Within r²SCAN+D3(BJ)+SOC, monoclinic C2F3N (P21/c, monoclinic) (at 1.5 gigapascals) (remark: doubtful) is found to have an orientationally averaged effective hole mass (harmonic average) of 5.549 mₑ.
monoclinic KGaSiS4 (C2, monoclinic) was studied in r²SCAN, where its orientationally averaged effective hole mass (harmonic average) equals 2.515 mₑ and its ΔE relative to the I-4 ordered structure (100% unlike pairs) equals 32.51 meV/atom.
Li2KICl2 (I-42m) (on the lattice of Li2TlICl2) was studied in AM05 (remark: doubtful), where its orientationally averaged effective hole mass (harmonic average) equals 2.173 mₑ.
triclinic Cu2CdGeSeS3 (P1, triclinic) (P1 ordered phase, 50% dissimilar pairs) was studied in AK13, where its orientationally averaged effective hole mass (harmonic average) equals 0.640 mₑ.
Within rev-vdW-DF2, trigonal InGa7Se7S (P3m1, trigonal) (at 4.5 gigapascals) is found to have an orientationally averaged effective hole mass (harmonic average) of 0.193 mₑ.
Within LDA, rhombohedral BaNiF6 (R-3m, rhombohedral) (biaxially strained by +1.5% in the (0001) plane) is found to have an orientationally averaged effective hole mass (harmonic average) of 4.828 mₑ, a ΔE vs. the undeformed cell of 2.730 meV/atom and a mean in-plane stress (negative in compression) of 2.179 GPa.
Within WC, tetragonal SrCu2S2 (I4/mmm, tetragonal) is found to have an orientationally averaged effective hole mass (harmonic average) of 1.292 mₑ.
rhombohedral BaSrSbI (R3m, rhombohedral) was studied in PBEsol+D3(BJ), where its orientationally averaged effective hole mass (harmonic average) equals 0.483 mₑ.
tetragonal BaSrCa4P2Bi2 (I4mm, tetragonal) was studied in AK13 (remark: doubtful), where its orientationally averaged effective hole mass (harmonic average) equals 1.420 mₑ.
Within LDA, monoclinic Ba2Mg2PBiO (Cm, monoclinic) (remark: doubtful) is found to have an orientationally averaged effective hole mass (harmonic average) of 0.296 mₑ.
monoclinic C6H4N2Se (P21/c, monoclinic) (at 1.5 gigapascals) was studied in r²SCAN+rVV10 (remark: doubtful), where its orientationally averaged effective hole mass (harmonic average) equals 5.071 mₑ.
Within BEEF-vdW, NaHg2GaS4 (P1) is found to have an orientationally averaged effective hole mass (harmonic average) of 0.451 mₑ.